[derived from the study of a defect (r²SCAN, against HSE06's band edges), and from the study of self-trapping (r²SCAN, with the carrier's self-interaction removed)] Sr12Al14O33 (S12A7) [#82]: cost of replacing a hole by a proton = -1.34 eV
[derived from the study of a defect (r²SCAN, against HSE06's band edges), and from the study of self-trapping (r²SCAN, with the carrier's self-interaction removed)] O4Sc2Zn [#227], H_{i}: cost of replacing a hole by a proton = -1.52 eV